orthorhombic LaYO₃ [Pnma, No. 62] was studied in r2SCAN, where its V/N equals 15.3 Å3/atom.